r²SCAN+rVV10 predicts that C5H4ClNO2 (P21/c) has an E(VB) − E(VB−1) of 0.00 eV.